Calculated properties

- tetragonal AgScHfSe4(110) surface (#91), slab: large: the study of adsorption in HSE06 (starting from r²SCAN's structures) adsorption energy of NH3 by HSE06 -1.23 eV